Q: What does rev-vdW-DF2 give for Cl_ad on the Co/Si-terminated (100) facet of CoSi?
A: The shortest Cl–Si bond length between adsorbate and surface is 2.25 Å and the shortest Cl–Co bond length between adsorbate and surface is 2.38 Å.

Task: estimate the rev-vdW-DF2 result for atomic Cl adsorbed on Si-terminated tetragonal MoSi2(112) precovered with 8.1 Cl per nm² (1.24 nm² cell) (remark: the surface itself rearranges; the layer has a lower arrangement that the search missed; may include a further rebuilding of the surface).
Answer: shortest Cl–Si bond length between adsorbate and surface 2.10 Å

Q: What does r2SCAN+rVV10 give for atomic Cl adsorbed on bare NiSi(010), in the setting Pnma, whose b is the shortest axis (coverage 0.89 per nm²) (remark: the thin slab distorts; the surface is metastable, as it has a lower form)?
A: The shortest bond from adsorbate Cl to surface Si is 2.09 Å.

Q: What does r2SCAN+rVV10 give for atomic Cl adsorbed on Si0.5Ge0.5(100)-(2×1), with one Cl on each dimer atom (adsorbate surface density 0.82 × 10¹⁸ m⁻²) (remark: distant slab atoms move, so it may depend on the cell's size; one random arrangement of the alloy; a bond of the surface opens)?
A: The shortest bond from adsorbate Cl to surface Si is 2.06 Å.

Q: What does vdW-DF2 give for atomic Cl adsorbed on bare CoSi2(111), ending in a Si-Co-Si trilayer (adsorbate surface density 0.91 × 10¹⁸ m⁻²)?
A: The shortest bond from adsorbate Cl to surface Si is 2.14 Å.

Q: What does rev-vdW-DF2 give for atomic Cl adsorbed on Si-terminated MnP-type RhSi(011) (axes b < a < c) precovered with 3.8 (Cp) per nm² (1.58 nm² cell) (remark: the layer rearranges into a higher form than its reference, and a lower one may exist; the search may have missed a lower arrangement of the layer)?
A: The shortest Cl–Si bond length between adsorbate and surface is 2.16 Å.

Q: What does rev-vdW-DF2 give for atomic Cl adsorbed on Si-terminated C49-TiSi2(021) (axes a < c < b)?
A: The shortest Cl–Si bond length between adsorbate and surface is 2.18 Å and the shortest Cl–Ti bond length between adsorbate and surface is 2.57 Å.

Q: What does r2SCAN+rVV10 give for AlMe2Cl adsorbed on bare β-Si3N4(0001) (coverage 0.67 × 10¹⁴ cm⁻², molecular state) (remark: the surface is metastable, as it has a lower form; at best metastable, as a reacted form is lower in r2SCAN+rVV10)?
A: The shortest bond from adsorbate Cl to surface Si is 2.19 Å, the shortest bond from adsorbate C to surface Si is 1.91 Å, the shortest bond from adsorbate Al to surface N is 1.79 Å, the maximum adsorption-induced Al–Cl bond length change is 0.291 Å, the maximum adsorption-induced Al–C bond length change is 0.280 Å and the maximum adsorption-induced C–H bond length change is 0.018 Å.

Q: What does r2SCAN+rVV10 give for atomic Cl adsorbed on Si(111), with one H on each top Si atom (coverage 0.87 per nm²) (remark: a bond of the surface opens)?
A: The shortest bond from adsorbate Cl to surface Si is 2.12 Å.

Q: What does r2SCAN+rVV10 give for AlMe2Cl adsorbed on bare 4H-SiC(11-20) (coverage 0.93 per nm², intact)?
A: The shortest bond from adsorbate Cl to surface Si is 2.31 Å, the shortest bond from adsorbate C to surface Si is 1.95 Å, the shortest bond from adsorbate Al to surface C is 1.93 Å, the maximum adsorption-induced Al–C bond length change is 0.322 Å, the maximum adsorption-induced Al–Cl bond length change is 0.120 Å and the maximum adsorption-induced C–H bond length change is 0.011 Å.

Q: What does rev-vdW-DF2 give for WCl₆ surface species on an WSi₂(112) slab (tetragonal, Si-terminated) (remark: some starts fell apart, so it may be short-lived)?
A: The shortest Cl–Si bond length between adsorbate and surface is 2.17 Å and the longest intra-adsorbate W-Cl bond length is 2.76 Å.

Task: estimate the rev-vdW-DF2 result for atomic Cl adsorbed on Si-terminated NbSi2(10-12).
Answer: shortest Cl–Si bond length between adsorbate and surface 2.20 Å and shortest Cl–Nb bond length between adsorbate and surface 2.63 Å